We ran GGA-PBE on Sn2GeSiO8 (space group P2/m) (remark: doubtful: the cell and its end members may not have kept one structure) and found that its energy of mixing from Ge3SiO8 and Sn3SiO8 in the P2/m structure is 25.31 meV/atom.